{"compound": "Ca3S2Se", "space_group": "P-6m2", "system": "(11-20) surface, 10.0 Å film", "method": "r²SCAN", "average nearest-neighbor distance [Å]": 2.756, "extent of the slab's atomic coordinates along the surface normal [Å]": 8.418, "minimum atomic pair distance r_min [Å]": 2.660}
{"compound": "BiSbSeTe2", "space_group": "R3m", "method": "PET-OMat-S+D3(BJ) (machine-learned potential)", "elastic constant C44 [GPa]": 31.35}
{"compound": "Heusler ZrCu2Al", "space_group": "Fm-3m", "system": "(110) surface, 4.4 Å film", "method": "SevenNet-l3i5 (machine-learned potential)", "E_surf [J m⁻²]": 1.52}
{"compound": "orthorhombic TiSnSe4(110) slab", "space_group": "Imma", "system": "10.4 Å thin film", "method": "PBE", "calculated lowest direct band-gap energy E_dir [eV]": 0.493}